Computed values

Task: estimate the DFT-PBEsol result for BiBaO3 (space group P-1).
Answer: 589 nm reflectivity 14.98 %, refractive index n (λ = 589 nm) 2.124, extinction coefficient at 589 nm 0.484, refractive index n (λ = 193 nm) 2.015 and extinction coefficient at 193 nm 1.223

Q: What does HSEsol give for the (100) surface plane of Ag4Ti (space group I4/m) (12.8 Å thin film)?
A: The electron work function is 4.3 eV.